Computed values

At the DFT-r2SCAN level, Ni at the Σ3 (111)[1-10] STGB in bcc W (solute coverage of 1.44 nm⁻²) (remark: this method missed its lab check) shows a min. E_seg, E(most stable segregation site) − E(most stable site in bulk W) of -2.06 eV.